DFT results

At the hybrid DFT (HSE06) level, La on Zr's site next to Sc on Zr's site in monoclinic ZrO2 (space group P21/c) (charge -1, spin 1/2, about C1 symmetry, nucleus: Zr with 7 O at 2.03 to 2.35 Å, 3.84 Å from the atom with the most spin) (remark: this charge is never the stable one; the isotropic part is numerically unsure by about 3 MHz; the isotropic part lacks core polarization) shows a principal ⁹¹Zr hyperfine value (smallest in size) of 0.16 MHz, a principal ⁹¹Zr hyperfine value (middle in size) of 0.29 MHz and a principal ⁹¹Zr hyperfine value (largest in size) of -6.95 MHz.